According to PBEsol ΔSCF on r²SCAN+rVV10 geometries, a Cl atom (bonded to Hf of the surface; accepting an H bond from N, accepting an H bond from O) of reacted HCl (split into Cl (on Hf) and H (on O)) on aminated monoclinic HfO2(001) (bridging NH2: 3.8 nm⁻², bridging OH: 3.8 nm⁻²) (adsorbate coverage of 0.95 per nm²) (remark: not checked against measurements; the surface is metastable, as it has a lower form; other products may be lower) has a ΔBE(Cl 2p3/2) vs. Cl bonded to H in HCl(g) of -5.04 eV.
According to r²SCAN ΔSCF on r²SCAN+rVV10 geometries, a Cl atom (bonded to Al) of intact adsorbed AlMe2Cl on siloxane-terminated α-quartz SiO2(0001) surface (adsorbate coverage of 0.70 per nm²) (remark: not checked against measurements) has a Cl 2p3/2 core-level shift vs. gas-phase dimethylaluminum chloride (Cl bonded to Al) of -1.34 eV, an initial-state part of the Cl 2p3/2 shift (relative to Cl bonded to Al in gaseous AlMe2Cl) of -0.58 eV and a final-state (screening) part of the Cl 2p3/2 shift (relative to Cl bonded to Al in gaseous AlMe2Cl) of -0.76 eV.